A neutral vacant rhodium site (4-fold site) in tetragonal AlRh<sub>5</sub>Sc<sub>2</sub>B<sub>2</sub> [No. 127] (40-atom supercell, referenced to the pure elements) was studied in PBEsol, where its formation energy E<sub>f</sub> equals 2.83 eV.

Within mBEEF, a neutral vacant titanium site in monoclinic VTiSi<sub>4</sub> [No. 12] (36-atom supercell, referenced to the pure elements) (remark: doubtful: it includes the strain energy of another functional's geometry) is found to have a formation energy E<sub>f</sub> of 2.08 eV.

Within PBEsol, a neutral vacant zinc site in cubic Zn<sub>2</sub>AuTi [No. 225] (32-atom supercell, referenced to the pure elements) is found to have a formation energy E<sub>f</sub> of 0.63 eV.

Within PBEsol, a neutral vacant niobium site (site 2 of 5) in tetragonal RhNb<sub>14</sub>Ta [No. 123] (32-atom supercell, referenced to the pure elements) is found to have a formation energy E<sub>f</sub> of 2.36 eV.